Calculated properties

r2SCAN+U predicts that HfV2O7 (space group Pa-3) (element: O) has an energy of a vacancy of O in a face of 3.25 eV.
r2SCAN+U gives triclinic NiAl3V4O16 (nickel aluminum vanadium oxide) (space group P1) an energy of a vacancy of O in a face of 0.14 eV.